First-principles data

Crystal, Theory, Remark, Additive-assisted transition-state energy on nitride [eV], Energy of the additive-mediated transition state on the oxide surface [eV]
"HF with trifluoroacetic acid, 250 °C, 2000 Pa", B3LYP-D3(BJ), "the pressure is the additive's, beside 1,000 Pa of HF", -0.45, 0.26